DFT results

Task: estimate the HSE result for the vacancy-vacancy pair (V_Ga–V_N) in wurtzite GaN (net spin 1 μB at charge +3 and 2 μB at charge +2) (remark: the spin is unsure; may be a broken-symmetry spin state).
Answer: ΔQ (+3/+2) 1.95 amu^½ Å and maximum atomic displacement between charge states +3 and +2 0.21 angstrom

Q: What does HSE give for interstitial Rh in α-Al2O3 (R-3c) (net spin 0 μB at charge +3 and 1 μB at charge +2, in a metastable form at charge +2)?
A: The ΔQ (+3/+2) is 1.50 amu^½ Å and the maximum atomic displacement between charge states +3 and +2 is 0.19 angstrom.

Q: What does HISS give for a Re atom occupying a Hf lattice site in monoclinic HfO2 (No. 14) (net spin 2 μB at charge -1 and 3 μB at charge -2) (remark: one charge is never the lowest (negative U); the spin is unsure)?
A: The ΔQ (-1/-2) is 13.07 amu^½ Å and the maximum atomic displacement between charge states -1 and -2 is 0.89 angstrom.

Task: estimate the DD-r²SCAN result for a S atom occupying an O lattice site in monoclinic InGaZnO4 (No. 10) (with its cations ordered, on the O site with 2 Ga + 2 Zn neighbours at a mean 2.03 Å, net spin 0 μB at charge +2 and 1 μB at charge +1, in a metastable form at charge +2) (remark: one charge is never the lowest (negative U)).
Answer: ΔQ (+2/+1) 8.49 amu^½ Å and maximum atomic displacement between charge states +2 and +1 0.70 angstrom

Task: estimate the HSE result for the Ga-vacancy pair (Ga_Si–V_C) in 4H-SiC (on the hexagonal site of Si and the quasi-cubic site of C, net spin 0 μB at charge +1 and 1 μB at charge 0).
Answer: ΔQ (+1/0) 1.42 amu^½ Å and maximum atomic displacement between charge states +1 and 0 0.13 angstrom

Q: What does HSE give for an interstitial C atom in beta-Si3N4 (net spin 2 μB at charge 0 and 1 μB at charge -1)?
A: The ΔQ (0/-1) is 2.85 amu^½ Å and the maximum atomic displacement between charge states 0 and -1 is 0.37 angstrom.

Q: What does HISS give for the As-vacancy pair (As_Si–V_Si) in diamond cubic Si (No. 227) (net spin 0 μB at charge +1 and 1 μB at charge 0)?
A: The ΔQ (+1/0) is 1.86 amu^½ Å and the maximum atomic displacement between charge states +1 and 0 is 0.22 angstrom.

Task: estimate the HISS result for an Os atom occupying a Si lattice site in quartz (SiO2) (No. 154) (net spin 2 μB at charge -2 and 3 μB at charge -3) (remark: an unsure charge correction).
Answer: ΔQ (-2/-3) 4.07 amu^½ Å and maximum atomic displacement between charge states -2 and -3 0.36 angstrom

Task: estimate the r²SCAN result for an Al atom occupying a La lattice site in A-type La2O3 (net spin 0 μB at charge 0 and 1 μB at charge -1).
Answer: ΔQ (0/-1) 2.69 amu^½ Å and maximum atomic displacement between charge states 0 and -1 0.14 angstrom